Calculated properties

The reaction GaCl3 → GaCl2* + Cl* at a full inhibitor layer of aniline (bound by aniline + OH* → C6H6N* + H2O; 4.2 per nm²), less one molecule per cell, on amorphous HfO$_2$ with 6.7 OH/nm² (1.19 nm² supercell, gas pressure 10 Pa) was studied in transition-state theory on r2SCAN+rVV10 (remark: not checked against measurements; in the adsorbed product the ligand only bridges to the surface; one patch of a glass that a learned potential made; the product can fall back, so it assumes a further step that takes 1 s; with estimated vibrations), where its log10 of the net turnover frequency in s⁻¹ at 150 °C, neglecting competing reactions equals -5.0, its log10 of the net turnover frequency in s⁻¹ at 250 °C, neglecting competing reactions equals -6.1 and its log10 of the net turnover frequency in s⁻¹ at 350 °C, neglecting competing reactions equals -7.3.

The reaction O-H* + CCTBA → O-Co2(CO)6(C6H10·H)* (CCTBA = dicobalt hexacarbonyl tert-butylacetylene) at a full inhibitor layer of (dimethylamino)trimethylsilane (bound by SiMe3(NMe2) + H* → SiC3H9* + C2H7N; 2.8 per nm²) on amorphous SiO$_2$ with 4.1 OH/nm² (1.45 nm² supercell, gas pressure 10 Pa) was studied in transition-state theory on HSE06-D3(BJ)//r2SCAN+rVV10 (remark: not checked against measurements; a structure isn't fully relaxed; from a constrained structure, not a true saddle; one patch of a glass that a learned potential made; other bonds change too; the slab has a lower form; with estimated vibrations), where its log10 of the first-order rate constant for reaction of the adsorbed species, in s⁻¹, at 250 °C equals -27.0.